When the ligand transfer F* + HBr → Br* + HF, which hands Br to a top Ca atom (originally bonded to 7 F) on CaF2(111) (surface area of 1.52 nm² per cell) is calculated with ωB97M-V//r2SCAN+rVV10 (remark: r2SCAN+rVV10 missed its lab check on barriers; a barrierless path may exist; a higher saddle may lie on the way; the saddle covers only a later part of the step; the saddle covers only part of the step), the reverse activation energy from the adsorbed products is 0.38 eV. We ran binary-encounter-Bethe (BEB) theory on G0W0 levels//ωB97X-D3(BJ) on gaseous iPrNH2 (name: isopropylamine) (remark: not checked against measurements) and found that its electron-impact ionisation rate coefficient for Maxwellian electrons at kT = 2 eV is 2.2e-16 m³/s, its electron-impact ionisation rate coefficient for Maxwellian electrons at kT = 3 eV is 1.9e-15 m³/s, its electron-impact ionisation rate coefficient for Maxwellian electrons at kT = 5 eV is 1.4e-14 m³/s and its electron-impact ionisation rate coefficient for Maxwellian electrons at kT = 10 eV is 7.7e-14 m³/s. When a surface F atom (bonded to Hf, and to Hf of the adsorbate; 2.1 Å below the adsorbate-free surface's top heavy atom; one of 2 alike) beside intact adsorbed HfCl4 on amorphous HfO2 with 6.7 F per nm² (coverage 0.84 per nm²) is calculated with r2SCAN+rVV10 (remark: one small patch, and a learned potential made the glass; the surface is metastable, as it has a lower form; a bond of the surface opens), the bond length d(F-Hf) is 2.08 Å and the F–Hf bond length to the adsorbate is 2.17 Å. We ran RPBE on Nb at the Σ3 symmetric tilt boundary with (112) boundary plane and [1-10] tilt axis in fcc Cu (one impurity atom per 0.63 nm²) (remark: the same calculation in r2SCAN missed its lab check) and found that its E_seg at the most favorable segregation site, relative to a substitutional site in bulk Cu (negative if bound) is -0.26 eV.